1.3×10²¹ cm⁻³ Cd-doped SiC (polytype 4H, P63mc, C-site dopant fraction 2.78%), charge-neutral periodic doping, hexagonal site bonded to 4 silicon atoms, cell fixed to the undoped r2SCAN lattice, dopant site symmetry 3m, no spin-orbit interaction
functional: HSE06 on r2SCAN geometries
remark: not checked against measurements; another form is close in energy, and other methods may prefer it
calculated mean E − E$_{VBM}$ of the third-lowest majority-spin impurity band in the gap: 2.69 eV
calculated bottom of the third-lowest majority-spin impurity band in the gap (above the valence band edge): 2.60 eV
calculated top of the third-lowest majority-spin impurity band in the gap (above the valence band edge): 2.90 eV
fractional occupation of the third-lowest majority-spin gap-state band: 50 %
share on Cd of the third-lowest majority-spin impurity band in the gap: 27 %
share on Cd's neighbors of the third-lowest majority-spin impurity band in the gap: 29 %

β-Ga$_2$O$_3$ (space group C2/m) doped with 1.6×10²¹ cm⁻³ Mn (4.17% substitution on the Ga sublattice), charge-neutral periodic doping, site bonded to 6 oxygen atoms, cell fixed to the undoped r2SCAN lattice, dopant site symmetry m, no spin-orbit interaction
functional: TASK on r2SCAN geometries
remark: not checked against measurements; another form is close in energy, and other methods may prefer it
calculated mean E − E$_{VBM}$ of the third-lowest majority-spin impurity band in the gap: 2.44 eV
calculated bottom of the third-lowest majority-spin impurity band in the gap (above the valence band edge): 2.37 eV
calculated top of the third-lowest majority-spin impurity band in the gap (above the valence band edge): 2.50 eV
fractional occupation of the third-lowest majority-spin gap-state band: 0.0 %
share on Mn of the third-lowest majority-spin impurity band in the gap: 61 %
share on Mn's neighbors of the third-lowest majority-spin impurity band in the gap: 31 %

rutile GeO$_2$ (P42/mnm) doped with Mo on 6.25% of the Ge sites (2.2×10²¹ cm⁻³), without spin-orbit coupling, periodic arrangement of neutral dopant atoms, undoped bulk r2SCAN cell dimensions
functional: TASK on r2SCAN geometries
remark: not checked against measurements
calculated mean E − E$_{VBM}$ of the third-lowest majority-spin impurity band in the gap: 2.88 eV
calculated bottom of the third-lowest majority-spin impurity band in the gap (above the valence band edge): 2.83 eV
calculated top of the third-lowest majority-spin impurity band in the gap (above the valence band edge): 2.91 eV
fractional occupation of the third-lowest majority-spin gap-state band: 0.0 %
share on Mo of the third-lowest majority-spin impurity band in the gap: 76 %
share on Mo's neighbors of the third-lowest majority-spin impurity band in the gap: 20 %